DFT results

crystal & symmetry & theory & magnetic polarization (J = μ_0M) from PBEsol [T] \\
\hline
Ga1 Ir4 Mn2 Zn1 & R-3m, #166 & GGA-PBEsol & 0.00 \\
B2 Fe1 Ta1 W1 & Cmmm, #65 & GGA-PBEsol & 0.00 \\